DFT results

GaPt₄Y₄ (space group C2/m, no. 12) by HSE06 → calculated band gap 0.00 eV